{"formula": "Sr₂Cu₃O₄Br₂", "sg": "I4/mmm", "xc": "r²SCAN", "density of states within about 0.4 eV of the Fermi energy [states/eV per atom]": 0.178, "spin polarization near the Fermi level [%]": 14.90, "largest local magnetic moment (spin contribution) [μ_B]": 0.624}
{"formula": "ordered Sc₀.₆In₀.₄N", "sg": "I4/mmm", "case": "(001)-plane biaxial strain: -3%, cell clamped out of plane", "xc": "revTPSS", "E_strain [meV per atom]": 38.84, "average in-plane normal stress (+ tensile, − compressive) [GPa]": -17.34}
{"formula": "CuZnO₂", "sg": "P4̄m2", "xc": "r²SCAN+rVV10", "ΔH_f [eV/atom]": -1.1}
{"formula": "indium metaphosphate (InP₃O₉)", "sg": "Cc", "case": "+1.6% isotropic strain within the (001) plane", "xc": "PBE+D3(BJ)", "remark": "doubtful", "hole eff. mass (directional harmonic avg.) [m_0]": 7.763}